[DFT-r2SCAN] HfTa3C4 (Cmmm), neutral Ta vacancy (site 1 of 2), 32-atom cell: density of electronic states g(E) within roughly 0.4 eV on either side of the Fermi level = 0.218 states/eV per atom
[rev-vdW-DF2] tetragonal InAu₇Ge₂ (I4/mmm), substitutional nickel impurity at the gold site (NiAu) (4-fold site), doped with 14.3% nickel: density of electronic states g(E) within roughly 0.4 eV on either side of the Fermi level = 0.417 states/eV per atom